First-principles data

| Crystal | Symmetry | Method | Result |
|---|---|---|---|
| BiScO4 | C2/c, no. 15 | mBEEF | hole effective mass (harmonic mean over directions) 3.391 m_e |
| W2V5Ta | I4/mmm, no. 139 | r2SCAN meta-GGA | electronic density of states near the Fermi level (within about 0.2 eV) 1.308 states/eV per atom |